Task: estimate the harmonic transition-state theory on rev-vdW-DF2 result for the reaction Al(CH3CH(CH2)CH3)(MeCp)* → Al(MeCp)* + CH3CH(CH2)CH3* on Al-terminated D023-ZrAl3(110) (remark: this method missed its lab check on barriers; the saddle has no imaginary mode on a rigid slab).
Answer: log10(k1/s⁻¹), forward step, T = 200 °C 10.6, log10(k1/s⁻¹), forward step, T = 300 °C 10.8, log10(k1/s⁻¹), forward step, T = 400 °C 11.0 and log10 kb (s⁻¹ per site, unit coverages) at 300 °C 8.9

Task: estimate the harmonic transition-state theory on r2SCAN+rVV10//rev-vdW-DF2 result for the reaction Ni(acac)* + H* → Ni* + Hacac* on Al-terminated Ni2Al3(10-11) (Hacac: acetylacetone (enol), acac: acetylacetonate) (remark: the same calculation in rev-vdW-DF2 missed its lab check on barriers; the barrier may be far too high, as the path may not begin at the reactant's lowest pose; only an estimate, as no saddle converged).
Answer: log10 k_fwd (s⁻¹ per site, unit coverages) at 200 °C -10.1, log10 k_fwd (s⁻¹ per site, unit coverages) at 300 °C -6.0, log10 k_fwd (s⁻¹ per site, unit coverages) at 400 °C -3.2 and log10 kb (s⁻¹ per site, unit coverages) at 300 °C 3.9

Q: What does harmonic transition-state theory on optB88-vdW//rev-vdW-DF2 give for the reaction Ru(C6H6)(chd)* → Ru(chd)* + C6H6* on Ru(0001) precovered with 7.5 CO per nm² (1.59 nm² cell, chd: 1,3-cyclohexadiene) (remark: the same calculation in rev-vdW-DF2 missed its lab check on clean surfaces' barriers; the path may rise further; only an estimate, as no saddle converged; may be too fast, as any rise to the separated fragments isn't counted)?
A: The log10(k1/s⁻¹), forward step, T = 200 °C is 3.5, the log10(k1/s⁻¹), forward step, T = 300 °C is 5.0 and the log10(k1/s⁻¹), forward step, T = 400 °C is 6.0.

Task: estimate the harmonic transition-state theory on optB88-vdW//rev-vdW-DF2 result for the reaction SiH(CH3)3* → Si(CH3)3* + H* on Mo(110) precovered with 4.5 N(CH3)2 per nm² (1.12 nm² cell) (remark: the same calculation in rev-vdW-DF2 missed its lab check on clean surfaces' barriers; the layer rearranges into a higher form than its reference, and a lower one may exist; may be too fast, as any rise to the separated fragments isn't counted).
Answer: log10(k1/s⁻¹), forward step, T = 200 °C -4.1, log10(k1/s⁻¹), forward step, T = 300 °C -1.6, log10(k1/s⁻¹), forward step, T = 400 °C 0.2 and decadic logarithm of the reactive sticking coefficient at 300 °C in the absence of blocking by the layer -13.3

Task: estimate the harmonic transition-state theory on rev-vdW-DF2 result for the reaction AlI* + H* → Al* + HI* on Al/Cu-terminated θ-CuAl2(101) (remark: this method missed its lab check on barriers; only an estimate, as no saddle converged).
Answer: log10 k_fwd (s⁻¹ per site, unit coverages) at 200 °C -5.1, log10 k_fwd (s⁻¹ per site, unit coverages) at 300 °C -1.9, log10 k_fwd (s⁻¹ per site, unit coverages) at 400 °C 0.4 and log10 kb (s⁻¹ per site, unit coverages) at 300 °C 10.2

Task: estimate the harmonic transition-state theory on rev-vdW-DF2 result for the reaction CH3I* → CH3* + I* on Al/Cu-terminated η2-CuAl(001) (axes b < c < a) (remark: this method missed its lab check on barriers).
Answer: log10(k1/s⁻¹), forward step, T = 200 °C 7.7, log10(k1/s⁻¹), forward step, T = 300 °C 8.5, log10(k1/s⁻¹), forward step, T = 400 °C 9.0, log10 kb (s⁻¹ per site, unit coverages) at 300 °C -8.7 and log10 γ at 300 °C, γ = reaction probability per gas-surface collision -1.4

Q: What does harmonic transition-state theory on optB88-vdW//rev-vdW-DF2 give for the reaction Ir(hfac)(CO)2* + H* → Ir(CO)2* + Hhfac* on Ir(100) (Hhfac: hexafluoroacetylacetone (enol), hfac: hexafluoroacetylacetonate) (remark: the same calculation in rev-vdW-DF2 missed its lab check on barriers; the saddle is only one stage's, and another may be higher; the barrier may be too low, as DFT didn't follow the whole path; DFT didn't follow the whole path)?
A: The log10 k_fwd (s⁻¹ per site, unit coverages) at 200 °C is 2.5, the log10 k_fwd (s⁻¹ per site, unit coverages) at 300 °C is 4.4, the log10 k_fwd (s⁻¹ per site, unit coverages) at 400 °C is 5.8 and the log10 kb (s⁻¹ per site, unit coverages) at 300 °C is 0.8.

Task: estimate the harmonic transition-state theory on RPBE//rev-vdW-DF2 result for the splitting of surface-bound CoCl2 into adsorbed CoCl and one chlorine adatom on the silicon-terminated (111) face of CoSi2 precovered with 6.3 iodine atoms per square nanometer (1.12 nm² cell) (remark: the layer rearranges into a lower form than its reference; the layer has a lower arrangement that the search missed; the saddle has no imaginary mode on a rigid slab; counts from the reactant's rearranged layer; the top may be too high, as its layer is in a higher form than the reactant's).
Answer: log10(k1/s⁻¹), forward step, T = 200 °C 2.7, log10(k1/s⁻¹), forward step, T = 300 °C 4.5 and log10(k1/s⁻¹), forward step, T = 400 °C 5.8

Task: estimate the harmonic transition-state theory on RPBE//rev-vdW-DF2 result for the reaction between surface-bound Ta(CH3O)3(NH) and one hydrogen adatom to give Ta(CH3O)2(NH) and CH3OH, both adsorbed, on the N-terminated (10-11) face of epsilon-phase TaN (remark: a lower path, on which other bonds change too, may exist; only an estimate, as no saddle converged).
Answer: log10 k_fwd (s⁻¹ per site, unit coverages) at 200 °C -6.1, log10 k_fwd (s⁻¹ per site, unit coverages) at 300 °C -2.4, log10 k_fwd (s⁻¹ per site, unit coverages) at 400 °C 0.1 and log10 kb (s⁻¹ per site, unit coverages) at 300 °C 1.6

Q: What does harmonic transition-state theory on rev-vdW-DF2 give for Rh(100): cyclo[CH2CH2CHCHCH2CHCHCH]* → cyclo[CH2CHCHCH2CHCHCHCH]* + H* (remark: this method missed its lab check on barriers)?
A: The log10(k1/s⁻¹), forward step, T = 200 °C is 10.9, the log10(k1/s⁻¹), forward step, T = 300 °C is 11.1, the log10(k1/s⁻¹), forward step, T = 400 °C is 11.3 and the log10 kb (s⁻¹ per site, unit coverages) at 300 °C is 4.6.

Task: estimate the harmonic transition-state theory on optB88-vdW//rev-vdW-DF2 result for the surface reaction SiCl2(a) → SiCl(a) + Cl(a) on the Si termination of Mo3Si(110) in the presence of 14.8 preadsorbed Si atoms per nm² (1.35 nm² cell) (remark: the same calculation in rev-vdW-DF2 missed its lab check on clean surfaces' barriers; an adsorbed state may be short-lived; the layer has a lower arrangement that the search missed).
Answer: log10(k1/s⁻¹), forward step, T = 200 °C 7.0, log10(k1/s⁻¹), forward step, T = 300 °C 7.9 and log10(k1/s⁻¹), forward step, T = 400 °C 8.6

Q: What does harmonic transition-state theory on RPBE//rev-vdW-DF2 give for the reaction Ni(iPr-dad)2* → Ni(CH3CH(CH3)NCHCHNC(CH3)CH3)(iPr-dad)* + H* on Ni(111) (iPr-dad: 1,4-diisopropyl-1,4-diazabutadiene) (remark: the barrier may be far too high, as the path may not begin at the reactant's lowest pose; the reactant is unbound in this method, so this means little)?
A: The log10(k1/s⁻¹), forward step, T = 200 °C is 5.6, the log10(k1/s⁻¹), forward step, T = 300 °C is 7.1 and the log10(k1/s⁻¹), forward step, T = 400 °C is 8.1.